Zr2PbP in No. 194, -1.5% biaxial strain in the (10-10) plane by BLYP (remark: doubtful: the average over energy may be far from the value at the Fermi level itself, and can even change the other way) -> near-Fermi-level density of states (DOS, window half-width ≈ 0.2 eV) 0.742 states/eV per atom
CsErS2 in No. 166 by WC -> net magnetization 0.75 μB per atom